r2SCAN+U+rVV10 predicts that Cs2NaVCl6 (Fm-3m) has a mean Bader basin volume (Cs) of 35.5 Å³, a mean Bader basin volume (Na) of 8.8 Å³, a mean Bader basin volume (V) of 9.3 Å³ and a mean Bader basin volume (Cl) of 30.2 Å³.